| Compound | Space group | Functional | Crystallographic density D_x [g/cm³] | E_compound − E_competing phases [meV atom⁻¹] | Cohesive energy (E_coh) [eV/atom] |
|---|---|---|---|---|---|
| Na₃BS₃ | P6̄2c, no. 190 | PBE | 1.87 | 29 | 3.60 |